Computed values

Al2BeSe4 (No. 227) by DFT (PBEsol) -> rise of the highest Raman-active line for 1% of linear compression 27.4 cm⁻¹
Cs2LiO4V (No. 36) by DD-RSH-CAM with spin-orbit coupling -> calculated excess of the least direct gap over the band gap by DD-RSH-CAM 0.08 eV
CsN6TaW2 (No. 88) by r2SCAN meta-GGA -> magnetic moment 0.00 μB/atom
Li2Si (Pnma) by r2SCAN meta-GGA -> bulk modulus 43 GPa